Simulation summary

Calculations on a C atom (bonded to 3 C at 1.55 to 1.57 Å; 0.5 Å from the defect's centre; 6.6 Å into the 4H-SiC from the interface at the C face (000-1) of 4H-SiC) at a Si vacancy (charge +1; spin moment 1 μB; 6.4 Å into the 4H-SiC from the interface at the C face (000-1) of 4H-SiC) in a stack of SiO2 on 4H-SiC(0001) and (000-1) with HSE (remark: one small model of the interface; atoms move off their sites) yield an IAO atomic charge of carbon in the electronic ground state of -0.04 e.